Calculated properties

We ran r2SCAN on a (001)-oriented tetragonal Be1 Ir1 Mn1 Ru1 surface (P4mm) and found that its surface energy is 2.50 J/m².
We ran r2SCAN on hexagonal Fe4 Ga1 Ir3 (P-6m2) and found that its density is 13.59 g/cm³, its energy above competing phases is 176 meV/atom, its cohesive energy is 5.44 eV/atom and its states at Fermi level is 0.56 per eV per atom.
We ran r2SCAN on AcCo2Si2 (I4/mmm) and found that its formation energy is -0.56 eV per atom.
When rhombohedral Ca6 Ge2 Li1 Ni1 O12 (R32) is calculated with r2SCAN, the largest atomic moment is 1.89 μB, the magnetisation is 0.00 T and the lead of parallel spins over the best other order is -1.2 meV per magnetic atom.
We ran r2SCAN+U on monoclinic Ni1 O5 Rh1 Sc1 (Cc) and found that its largest atomic moment is 1.53 μB and its magnetisation is 0.00 T.
We ran r2SCAN on cubic Al1 Be4 Fe1 (F-43m) and found that its bulk modulus is 138 GPa.
We ran r2SCAN on trigonal Cr3 Pd7 Ta2 (P-3m1) and found that its net magnetic moment is 0.00 μB per atom.
When triclinic O3 S1 Sc1 Ta1 (P-1) is calculated with r2SCAN+rVV10, the volume is 13.3 Å³ per atom.
We ran r2SCAN on cubic C1 In3 (Pm-3m) and found that its density is 5.48 g/cm³, its energy above competing phases is 1126 meV/atom, its cohesive energy is 2.58 eV/atom and its states at Fermi level is 0.52 per eV per atom.
When hexagonal Mn2 Se1 Te1 (P-6m2) is calculated with r2SCAN, the density is 5.95 g/cm³, the energy above competing phases is 61 meV/atom and the cohesive energy is 3.53 eV/atom.
When tetragonal As1 Ge3 Ru8 Sc1 Ti2 V1 (P4/mmm) (u: 5.2, double counting: fixed, bands: r2scan, kelvin: 600) is calculated with r2SCAN+DMFT at 600 K with U = 5.2 eV and a fixed double counting, the magnetic ions' share of the states at the poorer edge of the gap by DMFT, taken as 0 if there is no gap or a wide band sets it is 0.00 %.
We ran r2SCAN on tetragonal Mg1 Mn1 Ta2 (P4/nmm) and found that its volume is 17.2 Å³ per atom.
We ran r2SCAN on BaSrRuNbO6 (P63/mmc) and found that its density is 6.47 g/cm³, its energy above competing phases is 25 meV/atom, its cohesive energy is 6.04 eV/atom and its states at Fermi level is 0.05 per eV per atom.
When monoclinic Ga1 Mo2 O6 (Pc) is calculated with r2SCAN+U, the formation energy is -2.04 eV per atom.
When orthorhombic niobium oxide phosphate (Pnma) is calculated with HSE06, the calculated band gap is 3.76 eV.
When the (0001) surface of FeCoAl3 (P3m1) is calculated with r2SCAN, the surface energy is 1.87 J/m².